Calculations on the band of the O-H stretch of hydrogen-bonded OH bonded to three Al (the 3rd highest in wavenumber of 3 such; one mode per cell) at the reacting site after the step O-H* + SiMe3(NMe2) → O-SiMe3* + HNMe2 on hydroxylated (1$\bar{1}$02) surface of α-Al$_2$O$_3$ at OH coverages of 4.1 nm⁻² (terminal) and 4.1 nm⁻² (bridging) (cell area 1.2 nm²) with r²SCAN+rVV10 (remark: such values missed their lab check in r2SCAN+rVV10; the product may have lower forms) yield a harmonic wavenumber of 2812 cm-1 and a harmonic wavenumber with D in place of H of 2055 cm-1.

Calculations on V_O near the a-SiO$_2$/a-InGaZnO$_4$ interface, model 2 (distance from interface 1 into the amorphous InGaZnO$_4$: 3.2 Å) with HSE06 hybrid DFT (remark: one site in one model; one charge is only metastable; the glass itself may hold the carrier; the defect moves or rebonds away from this site; an unsure charge correction; a lower structure may be missing; this method missed its lab check) yield a transition level above valence band of amorphous InGaZnO4 (+2/0) of 3.11 eV.

Calculations on the V$_{As}$–H$_{i}$ center in ZB gallium arsenide (overall spin moment 1 μB when the defect charge is +1, 0 μB when it is 0) with HISS + one-dimensional multiphonon theory with HSE06 coupling (remark: one charge is never the lowest (negative U); one vibration describes it poorly; such values missed their lab check badly, and real capture can be far faster) yield a direct multiphonon capture cross-section at 300 K (hole capture at charge 0) of 5.2e-15 cm².

Calculations on the reaction Ir(CH2CHCHCH2)Cp(g) + CH3OH(g) → Ir(s) + 9/2 C2H2(g) + CO(g) + 3 H2(g) with ωB97M(2) with measured sublimation enthalpies (remark: the same calculation in ωB97M-V missed its lab check) yield a reaction enthalpy at 298 K of 9.90 eV.

Calculations on an O atom (bonded to 1 In and 3 Zn; 3.69 Å from the defect) at an O vacancy with one H 2.9 Å away (charge -1; as H on metal; the missing O was bonded to 4 Zn; the metals nearest to the vacant site are Zn at 1.5 Å, Zn at 1.6 Å, Zn at 1.8 Å, Zn at 2.3 Å and Zn at 3.2 Å) in amorphous In-Zn oxide (In:Zn = 1:2) with r2SCAN meta-GGA (remark: not checked against measurements; a learned potential made the glass; it may ionize in a larger cell; metals trap two of the electrons, and in HSE06 such forms are almost never as stable as charge +1; without the cell's charged background, about 0.2 eV higher per unit of positive charge; with the core hole its sign may differ) yield an initial-state O 1s binding-energy shift (relative to its element's mean in the defect-free film) of -0.18 eV and an initial-state O 1s binding-energy shift (relative to the same atom without the defect) of -0.06 eV.

Calculations on the Ge$_{Si}$–Se$_{Si}$ center in diamond cubic silicon [Fd$\bar{3}$m] (charge +1, spin 1/2, about C3v symmetry, nucleus: Ge with 3 Si at 2.37 to 2.38 Å and 1 Se at 2.66 Å, part of the defect and with the most spin) with r²SCAN on HSE06 geometries (remark: probably depends on the cell's size; the isotropic part lacks core polarization) yield an isotropic ⁷³Ge hyperfine coupling a of -9.00 MHz and an axial ⁷³Ge hyperfine coupling b (A∥ = a + 2b) of -7.17 MHz.

Calculations on MoCl$_4$ adsorbed on the Mo(321) surface precovered with 7.2 × 10^14 Cl atoms/cm² (surface cell area 1.11 nm²) with rev-vdW-DF2 (remark: the layer rearranges into a higher form than its reference, and a lower one may exist; an adsorbed state may be short-lived; it may split as it lands) yield a shortest bond from adsorbate Mo to surface Mo of 2.48 Å, a shortest bond from adsorbate Cl to surface Mo of 2.50 Å and a longest Mo-Cl bond length within the adsorbate of 2.70 Å.

With HSE06 hybrid DFT, we obtain for a vacant Ga site near the interface of Al$_2$O$_3$ on a GaAs(001) substrate with Ga termination (site 3.2 Å inside GaAs from interface 1, where the upper (001) face of GaAs, terminated by cations, meets Al$_2$O$_3$, with 4 As nearest neighbours) (remark: one site in one model; the defect moves or rebonds away from this site) a net spin moment (charge state +3) of 0.00 μB and a shortest distance across the vacancy, As-As (charge state +3) of 2.51 Å.